Calculated properties

O-doped InP (F-43m, 3.1×10²⁰ cm⁻³, 1.56% of P sites substituted), periodic array of neutral dopants, at the undoped r2SCAN+rVV10 lattice, no spin-orbit coupling by LAK on r²SCAN geometries (remark: not checked against measurements) => calculated mean energy of the impurity band in the gap (above the valence band edge) 1.28 eV, calculated bottom of the impurity band in the gap (above the valence band edge) 0.87 eV, calculated top of the impurity band in the gap (above the valence band edge) 1.38 eV, filling of the impurity band in the gap 51 %, share on O of the impurity band in the gap 6 %, share on O's neighbors of the impurity band in the gap 40 %
trigonal Cu2 Hf1 P2 [P-3m1], r2SCAN structure by r²SCAN + SOC + Boltzmann transport with a constant mean free path (remark: the same calculation in r2SCAN missed its lab check; the mean Hall coefficient's sign depends on the scattering that is assumed) => ordinary weak-field Hall coefficient at 295 K (negative if electron-like) (field along a) -10.5 ×10⁻¹⁰ m³/C, ordinary weak-field Hall coefficient at 295 K (negative if electron-like) (field along c) 10.7 ×10⁻¹⁰ m³/C, ordinary weak-field Hall coefficient at 295 K (negative if electron-like) (averaged over directions) -3.41 ×10⁻¹⁰ m³/C
a-InGaZnO₄ (cooling rate 270 K/ps), Ga atom (with a share of the trapped electrons; neighbours O at 1.86, 1.87 and 1.88 Å; nearest metal Zn at 2.54 Å; 1.76 Å from the defect) at an O vacancy (charge 0; the missing O was bonded to 2 Ga and 1 Zn; nearest metals Zn at 1.6 Å, Ga at 1.8 Å, Ga at 1.8 Å, Zn at 3.2 Å and In at 3.4 Å) by r2SCAN (remark: not checked against measurements; a learned potential made the glass; with the core hole its sign may differ) => initial-state Ga 1s binding-energy shift (relative to its element's mean in the defect-free film) 0.34 eV, initial-state Ga 1s binding-energy shift (relative to the same atom without the defect) 0.49 eV
isolated neutral Na–Au atom pair, lowest electronic state found, relative to the separate atoms by scalar-relativistic LDA (remark: not checked against measurements) => interaction energy (1.2 Å apart) 42.30 eV, interaction energy (1.3 Å apart) 26.65 eV, interaction energy (1.4 Å apart) 16.55 eV, interaction energy (1.5 Å apart) 9.961 eV, interaction energy (1.6 Å apart) 5.592 eV, interaction energy (1.8 Å apart) 0.672 eV